Calculated properties

Within r2SCAN, BaPbHf2(BO3)4 (R-3c) is found to have a r2SCAN phonon thermal conductivity κ_ph in the direction of best heat conduction at room temperature of 1.91 W/(m·K).